[r²SCANh] zinc aluminate spinel, +2.4% biaxial strain parallel to (111): theoretical VBM–CBM gap = 5.18 eV
[DFT-HSE06] AuPd₃ (Cmmm, orthorhombic), external pressure of 6 GPa (remark: doubtful: it relaxed to a cell whose proportions differ from the given one's by over 8%): theoretical VBM–CBM gap = 0.00 eV
[evGW0@r²SCAN] C₄HN₅ (P2₁/c, monoclinic), +1% [100] uniaxial strain: theoretical VBM–CBM gap = 7.23 eV
[DFT-r2SCAN] CrC (Cmcm), on the lattice of CrB: theoretical VBM–CBM gap = 0.00 eV
[HSE12s] La₂Pt₂Pd₂P₃ (I4̄m2, tetragonal): theoretical VBM–CBM gap = 0.00 eV
[B1WC] ordered Mo₀.₅W₀.₅S₁.₇₅Te₀.₂₅ (P3m1, trigonal), +1.6% [112̄0] uniaxial strain: theoretical VBM–CBM gap = 1.15 eV
[DFT-HSE06] ordered BaZr₀.₇₅Ti₀.₂₅O₃ (P4/mmm, tetragonal), external pressure of 2 GPa: theoretical VBM–CBM gap = 3.24 eV
[r²SCAN+rVV10] YRh3B2 (P6/mmm): theoretical VBM–CBM gap = 0.00 eV